r²SCAN predicts that SrAgRu2O8 (C2/m) has an electronic density of states at the Fermi level N(EF) of 0.45 per eV per atom.